## α-quartz GeO2 [P3121], Cl migration by the interstitial mechanism, path: the lowest for long-range travel along one line, charge -1
DFT (r2SCAN) results
remark: a rival form or path lies close; not checked against measurements
ΔV_m (> 0 if the migration barrier rises under compression): 1.4 Å3
∂E_m/∂ε_biax in the (001) plane, tensile strain positive: -4 meV/%
minimum strain derivative of the migration barrier over orientations, uniaxial stress along [100] (tensile strain positive): -35 meV/%
highest change in migration barrier per unit tensile strain over all orientations, uniaxial stress along [100]: 24 meV/%

## wurtzite GaN [P63mc], interstitial Ta, net spin 1 μB at charge +4 and 0 μB at charge +3, in a metastable form at charge +4
HISS + one-dimensional multiphonon theory with HSE06 coupling results
remark: the same atoms are lower as another defect; an unsure charge correction; other routes probably dominate; the repulsion is overstated; such values missed their lab check badly, and real capture can be far faster
direct NMP hole capture cross section, 300 K, charge state +3: 2.2e-23 cm²

## HfC (hafnium(IV) carbide) [Fm-3m], tensile axis ∥ [100], all other σ_ij = 0
RPBE results
remark: the same calculation in r2SCAN missed its lab check; in r2SCAN an instability sets in before the peak
theoretical tensile strength, taken at the first true-stress peak: 30.1 GPa

## layered hexagonal ZnO co-doped with 16.7 cat% Na and 16.7 cat% Ga, held flat, unstressed, disorder represented by a single Zn32Na8Ga8O48 quasirandom cell
r2SCAN+rVV10 results
remark: not checked against measurements
ΔE vs. wurtzite (B4): 59.6 meV per formula unit

## Co (cobalt metal) [P63/mmc], interstitial He, FM state, most stable position, He 3-fold coordinated to Co
RPBE results
He LVM energy (lowest of 3 modes, fixed host): 45 meV
second-lowest of the three local vibrational mode energies of He (host atoms fixed): 67 meV
highest of the three localised-mode energies of helium (frozen host): 67 meV

## monoclinic HfO2(-111) hydroxylated to 2.3 terminal OH/nm² and 2.3 bridging OH/nm², with 2.3 H2O/nm², reaction O-H* + Hf(NEtMe)4 → O-Hf(NEtMe)3* + HNEtMe (first ligand exchange), cell area 1.31 nm²
rev-vdW-DF2//r2SCAN+rVV10 results
remark: not checked against measurements
overall reaction energy at the most favourable site found (isolated reactants → isolated products): -1.96 eV
ΔE_rxn from separated reactants to products still adsorbed on the surface: -1.35 eV

## tantalum adatom on rhodium (111)
r2SCAN+rVV10 results
remark: this method missed its lab check on barriers; the slab's magnetism may be an artefact
adatom migration barrier for hopping in the most favourable direction: 0.417 eV

## 2H-MoTe2 (P63/mmc) containing 1.6×10²¹ cm⁻³ substitutional Sb_Te defects (6.25% of Te sites), layered bulk, periodic dopants (q = 0), undoped r2SCAN+rVV10 cell, w/o SOC
r2SCAN on r2SCAN+rVV10 geometries results
remark: not checked against measurements; its carriers are neither clearly free nor bound
shift of the conduction band minimum on doping, referenced to the host atomic cores: 0.060 eV
Bloch spectral weight of the CB edge: 94 %
Sb contribution to the conduction band minimum: 1.0 %

## alpha-quartz silicon(IV) oxide, O–S complex (O_i–S_O), charge -1, spin 1/2, about C1 symmetry, nucleus: O with 2 Si at 1.60 to 1.64 Å, 3.03 Å from the atom with the most spin
PBEsol on HSE06 geometries results
remark: this charge is never the stable one
isotropic ¹⁷O hyperfine constant A_iso: -2.43 MHz
¹⁷O dipolar hyperfine coupling T (A∥ = a_iso + 2T): -1.57 MHz
e²qQ/h for ¹⁷O: -5.48 MHz
net unpaired spin inside the atomic Voronoi polyhedron: 0.011 electrons

## non-crystalline In–Ga–Zn oxide with [In]:[Ga]:[Zn] = 3:2:1, 12 non-hydroxyl O atoms (those within 4 Å of the defect) at interstitial H (charge -1; as a hydroxyl; nearest metals Zn at 2.4 Å, Ga at 2.4 Å, Ga at 2.5 Å, Ga at 2.7 Å and In at 2.9 Å)
DFT (r2SCAN) results
remark: not checked against measurements; a learned potential made the glass; metals trap two of the electrons, and in HSE06 such forms are almost never as stable as charge +1; includes a lasting rearrangement of the glass; without the cell's charged background, about 0.2 eV higher per unit of positive charge
average initial-state O 1s core-level binding energy shift relative to the same atoms in the defect-free structure: -0.03 eV

## gaseous CH3C≡CH, name: propyne
binary-encounter-Bethe (BEB) theory on G0W0 levels//ωB97X-D3(BJ) results
remark: not checked against measurements
total ionization cross section at an incident electron energy of 12 eV: 0.345 Å²
total ionization cross section at an incident electron energy of 15 eV: 1.05 Å²
total ionization cross section at an incident electron energy of 20 eV: 2.64 Å²
total ionization cross section at an incident electron energy of 30 eV: 5.06 Å²
total ionization cross section at an incident electron energy of 50 eV: 7.01 Å²
total ionization cross section at an incident electron energy of 70 eV: 7.39 Å²

## α-Al2O3 [R-3c], Ga on Al's site next to Mg on Al's site, charge -1
DFT (r2SCAN) results
Bader charge of one Al atom 2.8 Å from the defect center: 2.52 e
mean Bader charge on 2 O atoms at 3.0 Å from the defect centre: -1.65 e
partial charge q from Bader analysis of one O atom 3.2 Å away from the defect center, the lower in signed value of 2 types there: -1.66 e
net Bader charge of one oxygen atom located 3.2 Å from the center of the defect, for the higher-valued of 2 kinds of site there: -1.58 e
mean Bader charge on 2 Al atoms at 3.6 Å from the defect centre: 2.52 e

## non-crystalline In–Ga–Zn oxide with [In]:[Ga]:[Zn] = 1:4:1, O atom (bonded to 1 In, 1 Ga and 1 Zn; 3.17 Å from the defect) at an O vacancy (charge +2; the missing O was bonded to 1 In, 2 Ga and 1 Zn; nearest metals In at 2.4 Å, Ga at 2.5 Å, Zn at 2.7 Å, Ga at 2.8 Å and Zn at 3.2 Å)
DFT (r2SCAN) results
remark: such values missed their lab check; a learned potential made the glass; includes a lasting rearrangement of the glass
¹⁷O C_Q: 5.26 MHz
quadrupole asymmetry parameter η: 0.16

## TiSi2 [Fddd], S on Si's site near Si on Ti's site, with a the shortest axis and c the longest
DFT (r2SCAN) results
remark: not checked against measurements
formation energy relative to that of off-center S on Ti's site: -0.20 eV

## breaking of the Y-O bond in a cluster model of Y2O3, YF2(H2O)-OY(OH)2(H2O), on reaction with HCl in the aqueous phase, route starting with metal binding of the new group, in 1 M pre-associated etchant with 3 extra explicit solvent waters
ωB97M-V/C-PCM//B3LYP-D4 results
remark: this method missed its lab check; includes the metal's uptake of water; the metal may hold too few waters; forms with a further bridge, which can be much lower, were left out
free energy at 25 °C of the intermediate with the bond unbroken and a new non-aqua ligand on the metal centre, relative to the isolated reactants: -229.2 kJ/mol
G(product complex) − G(separated reactants) at 25 °C: -176.3 kJ/mol

## A-lanthanum sesquioxide, Ni substituting for La, charge -1, spin 1, about C3v symmetry, nucleus: La with 7 O at 2.33 to 2.80 Å, 3.32 Å from the atom with the most spin, mean of 3 alike
hybrid DFT (HSE06) results
net unpaired spin inside the atomic Voronoi polyhedron: 0.000 electrons